First-principles data

* orthorhombic NaTaO3 (Pnma), -1% uniaxial strain along [001]: PBE lattice constant a 5.602 Å, lattice constant b 7.863 Å, lattice constant c 5.472 Å, density 6.942 g/cm³, mean distance to the nearest neighbour 2.080 Å, shortest distance from Ta to its first shell of neighbours 1.994 Å; vs expt.: NaTaO3 (perovskite, Pnma): a = 3.881 Å (pseudocubic one-formula cell, on the paper's own axes); unstrained NaTaO3 (perovskite type, Pnma): density = 7.119 g/cm³ (X-ray cell volume)
* Fe3CoB4 (Pm), -0.75% biaxial strain in the (001) plane: PBE density of states within about 0.2 eV of the Fermi level 0.673 states/eV per atom, spin polarisation near the Fermi level -70.28 %, largest spin moment on one atom 1.315 μB, energy relative to the unstrained cell 1.195 meV/atom, mean in-plane stress, positive in tension -3.365 GPa
* orthorhombic antimony triselenide, biaxial ε∥ = +3%, (100) plane: HSE06@PBE computed smallest direct gap 1.462 eV; vs expt.: unstrained Sb2Se3 (orthorhombic, Pnma): smallest direct gap = 1.17 eV (298 K)
* GaAlP2 (P-4m2), +0.5% biaxial strain in the (001) plane: rSCAN energy relative to the unstrained cell 0.460 meV/atom, mean in-plane stress, positive in tension 0.720 GPa